First-principles data

- amorphous SiO<sub>2</sub> with an OH coverage of 4.1 nm⁻², etch step (*O)2SiF(OH) + HF(g) + HF(g) → (*O)SiF2(OH) + *OH + HF(g) (HF breaking the Si-O back bond, with a second HF as the proton's relay), at a site where one Si atom starts bonded to F at 1.59, O at 1.59, O at 1.61, O at 1.63 Å, 1.45 nm² cell: RPBE//r2SCAN+rVV10 (remark: not checked against measurements; a better way to the gas may need less; one patch of a glass that a learned potential made; one site of one small amorphous model; the reference surface relaxed to a lower form; the surface is metastable, as it has a lower form) energy change on desorption of the gaseous product 0.35 eV